Computed values

With r2SCAN meta-GGA, we obtain for cubic InRhNiZr (space group F4̄3m, #216) a reflectivity at 450 nm of 48 %, a reflectivity at 550 nm of 46 %, a reflectivity at 633 nm of 38 % and a reflectivity at 650 nm of 39 %.
Calculations on trigonal CePbKBr₆ (space group P3̄1c, #163) with r²SCAN+U yield a volume magnetization μ0M of 0.033 T.
Calculations on hexagonal SnAuCe (space group P6₃mc, #186) with r2SCAN meta-GGA yield a band gap pressure coefficient of 2.4 meV/GPa, a calculated volumetric deformation potential of the energy gap of -0.18 eV, a calculated volume deformation potential of the minimum direct band gap of -0.18 eV, a d ln M/d ln V of -0.02 and a bulk modulus −V(∂P/∂V) of 73.5 GPa.
With r2SCAN meta-GGA, we obtain for hexagonal ZnPtHf (space group P6̄2m, #189) an imaginary part of the interband dielectric function at 3 eV of 13 and an imaginary part of the interband dielectric function at 5 eV of 9.1.
Calculations on Y2Sc2Si2C (space group I4/mmm) with r2SCAN meta-GGA yield a formation energy per atom of -0.88 eV/atom.
With r2SCAN meta-GGA, we obtain for monoclinic TiLaF₇ (space group P2₁/c, #14) an electron effective mass along [010] of 14 m_0 and an effective mass of electrons at an angle of 2° to the crystallographic c axis of 41 m_0.
With r2SCAN meta-GGA, we obtain for NiIr3Ga3 (space group Cmmm) a nickel 3d occupation number per atom of 8.8, a band center ε_3d − EF of occupied Ni states of -1.73 eV, an iridium 5d occupation number per atom of 8.1, a band center ε_5d − EF of occupied Ir states of -3.26 eV, a gallium 4s occupation number per atom of 1.1 and a band center ε_4s − EF of occupied Ga states of -7.77 eV.
With r2SCAN meta-GGA, we obtain for trigonal Nb₂Ta₇ (space group P3̄m1, #164) a wavelength at the reflectance minimum of 560 nm and a R at the reflectance dip of 38 %.
Calculations on monoclinic CuZnSe₂O₆ (space group P2₁/c, #14) with r²SCAN+U yield a formation energy per atom of -1.04 eV/atom.
With r2SCAN meta-GGA, we obtain for tetragonal AlInHfSc (space group P4mm, #99) a d ln M/d ln V of 2.03 and a bulk modulus −V(∂P/∂V) of 91.7 GPa.
Calculations on HfCr5P3 (space group P21/m) with r2SCAN meta-GGA yield a V/N of 13.3 Å3/atom.
Calculations on monoclinic Am₂Br₅ (space group P2₁/m, #11) with r²SCAN+rVV10 yield a V/N of 31.4 Å3/atom.
With r2SCAN meta-GGA, we obtain for monoclinic Sr₃B₂O₆ (space group C2/m, #12) an electron effective mass mn* (density of states) of 0.60 m_0, an effective density of states at the conduction band edge at room temperature of 1.2e+19 cm⁻³, an energy separation between the two lowest conduction bands of 1.39 eV, an effective mass (holes) of 1.8 m_0, a hole DOS mass mdh of 2.6 m_0 and a hole effective density of states (Nv) at room temperature of 1e+20 cm⁻³.
Calculations on rhombohedral Ba₂SeS (space group R3̄m, #166) with r²SCAN+rVV10 yield a barium 5p occupation number per atom of 6.0, a centre of gravity of the occupied Ba 5p states with respect to the top of the valence band of -11.77 eV, a selenium 4p occupation number per atom of 5.5, a centre of gravity of the occupied Se 4p states with respect to the top of the valence band of -0.71 eV, a sulfur 3p occupation number per atom of 5.5 and a centre of gravity of the occupied S 3p states with respect to the top of the valence band of -0.96 eV.
With r²SCAN shifted to the HSE06 gap, we obtain for AcHF4 (space group Cmcm) a direct optical absorption onset E_onset at 1 μm⁻¹ of 9.37 eV, a calculated onset energy in excess of the band gap Eg of 0.09 eV, a direct optical absorption onset E_onset at 10 μm⁻¹ of 10.77 eV, an α_direct at λ = 589 nm of 0.00 per μm and an ideal solar conversion efficiency of a 0.5 micron thick PV cell without phonon-assisted absorption of 0.0 %.
With r2SCAN meta-GGA, we obtain for orthorhombic InLa₄Si₃ (space group Pmm2, #25) an elastic shear modulus of 38.8 GPa, a Young modulus of 96.8 GPa, a Poisson's coefficient ν of 0.25, a density of 5.65 g cm⁻³, a bulk modulus −V(∂P/∂V) of 63.6 GPa and an elastic anisotropy index Aᵁ of 0.43.
Calculations on tetragonal Mg₄CaBa₅ (space group P4/mmm, #123) with r2SCAN meta-GGA yield a wavelength at the reflectance minimum of 670 nm and a R at the reflectance dip of 46 %.
With r2SCAN meta-GGA, we obtain for monoclinic PtBaSi₄ (space group C2/m, #12) a formation energy per atom of -0.44 eV/atom.
With r²SCAN+rVV10, we obtain for KEuGeSe4 (space group P21/m) an orbital-resolved DOS at EF for Eu 5d (eV⁻¹ per Eu atom) of 0.052, an orbital-resolved DOS at EF for Eu 4f (eV⁻¹ per Eu atom) of 3.09, an orbital-resolved DOS at EF for Ge 4s (eV⁻¹ per Ge atom) of 0.007, an orbital-resolved DOS at EF for Ge 4p (eV⁻¹ per Ge atom) of 0.018 and an orbital-resolved DOS at EF for Se 4p (eV⁻¹ per Se atom) of 0.21.
With r2SCAN meta-GGA, we obtain for Sr2CaPt7B2 (space group R-3m) a L* (CIELAB colour) of 79, a CIELAB a* of 3, a CIELAB b* of 8 and a chroma C* of 9.
With r2SCAN meta-GGA, we obtain for ScZrAu2Zn2 (space group P-3m1) (remark: metallic, and in good metals electrons carry most of the heat) a B/G of 2.81, a compressional wave velocity of 4.01 km s⁻¹, a transverse acoustic velocity of 1.97 km s⁻¹, an average sound velocity of 2.21 km s⁻¹, a Debye temperature of 253 K and a minimum lattice thermal conductivity of 0.65 W/(m·K).
With r2SCAN meta-GGA, we obtain for monoclinic PbN₃Cl (space group P2₁/m, #11) an elastic constant C46 of 3.0 GPa.
Calculations on rhombohedral RhY₆O₁₂ (space group R3̄, #148) with r2SCAN meta-GGA yield a paramagnetic Curie temperature θp of 3.4 K.
Calculations on cubic Fe₂NbSc (space group Fm3̄m, #225) with r2SCAN meta-GGA yield a scandium 3d occupation number per atom of 2.0, a band center ε_3d − EF of occupied Sc states of -2.00 eV, a niobium 4d occupation number per atom of 4.4, a band center ε_4d − EF of occupied Nb states of -2.15 eV, an iron 3d occupation number per atom of 6.9 and a band center ε_3d − EF of occupied Fe states of -1.78 eV.